| formula | space group | functional | states at Fermi level with spin-orbit coupling [per eV per atom] |
|---|---|---|---|
| CrPdTe6 | P-1, No. 2 | r2SCAN+rVV10 | 0.41 |
| Zn4Au3 | Immm, No. 71 | r²SCAN | 0.25 |
| IrTl2K2O6 | C2/m, No. 12 | r²SCAN | 0.28 |
| Sn2Pt7MgP2 | I4/mmm, No. 139 | r²SCAN | 0.47 |